With r2SCAN, we obtain for VMoAs2 (No. 26) a net magnetization of 0.00 μ_B/atom.
Calculations on Ho5Pt2Bi (I4/mcm) with r²SCAN+rVV10 (remark: 4f moments left out) yield a net magnetization of 0.00 μ_B/atom.
Calculations on KRh4Sb12 (No. 204) with r2SCAN yield a net magnetization of 0.00 μ_B/atom.
Calculations on NdTiTaO6 (Pna21) with r²SCANh (remark: 4f moments left out) yield a net magnetization of 0.00 μ_B/atom.
Calculations on InGeO3 (P-31m) with r2SCAN yield a net magnetization of 0.00 μ_B/atom.
With r2SCAN, we obtain for platinum digermanide (PtGe2) (No. 225) a net magnetization of 0.00 μ_B/atom.
Calculations on Al2O3 (Pna21) with HSE06 yield a net magnetization of 0.00 μ_B/atom.
Calculations on MgV2(AsO4)2F2 (No. 1) with r²SCAN+U yield a net magnetization of 0.00 μ_B/atom.
With r2SCAN, we obtain for YMgGa3 (Cmcm) a net magnetization of 0.00 μ_B/atom.
Calculations on TaW2 (No. 69) with r2SCAN yield a net magnetization of 0.00 μ_B/atom.
With r²SCAN+U, we obtain for LiLa4NiO8 (No. 65) a net magnetization of 0.00 μ_B/atom.
With r²SCAN+rVV10, we obtain for SrLa2Te3 (No. 12) a net magnetization of 0.00 μ_B/atom.
Calculations on Sm3Ga2Sn3 (No. 63) with r2SCAN (remark: 4f moments left out) yield a net magnetization of 0.00 μ_B/atom.
Calculations on Mg6GeO8 (Fm-3m) with HSE06 yield a net magnetization of 0.00 μ_B/atom.
With HSE06+D3, we obtain for Sn2WO5 (P21/c) a net magnetization of 0.00 μ_B/atom.
With r²SCANh, we obtain for tetragonal strontium bismuth tantalate a net magnetization of 0.00 μ_B/atom.
With r2SCAN, we obtain for Hf2VAl3 (P63/mmc) a net magnetization of 0.34 μ_B/atom.
With r2SCAN, we obtain for NbWB (No. 63) a net magnetization of 0.00 μ_B/atom.
Calculations on Cu2HgSnTe3Se (No. 8) with r²SCAN+rVV10 yield a net magnetization of 0.00 μ_B/atom.
With r2SCAN, we obtain for CsErCdTe3 (Cmcm) (remark: 4f moments left out) a net magnetization of 0.00 μ_B/atom.
Calculations on C15 CaNi2 with r2SCAN (remark: the magnetic order is undecided) yield a net magnetization of 0.13 μ_B/atom.
With B3LYP, we obtain for Cu2SiS3 (No. 36) a net magnetization of 0.00 μ_B/atom.
Calculations on Bi2MgNb2O9 (I4/mmm) with r²SCAN+rVV10 yield a net magnetization of 0.00 μ_B/atom.
With r2SCAN, we obtain for V6AlSn (P4/mmm) (remark: the magnetic order is undecided) a net magnetization of 0.08 μ_B/atom.